crystal  case  method  remark  transition-state energy relative to the adsorbed reactant [eV]
elementary step MoO2Cl2* → MoOCl2* + O* on Al-covered Mo(321) with 5.4 preadsorbed Al atoms per nm²  supercell area of 1.11 nm²  RPBE//rev-vdW-DF2  it may split as it lands  0.35